First-principles data

r2SCAN meta-GGA gives interstitial O at the asymmetric 52.2° grain boundary (3 -4 0)/(2 -11 10) (Σ75) in bcc Mo (site ranked 73 of 142 from the most stable by a learned potential, 0.67 solute atoms per nm²) (remark: not checked against measurements) an impurity segregation energy from the most stable site in the molybdenum bulk (negative if the impurity is bound) of -1.44 eV.